Computed values

When CaYAgSe3 (Cmcm, #63) (on the lattice of SrYAgSe3) is calculated with LDA, the calculated smallest direct gap is 1.429 eV. We ran r²SCAN+D3(BJ)-ATM on ZnHOF (R3m, #160) (started as Cm) and found that its calculated smallest direct gap is 3.643 eV.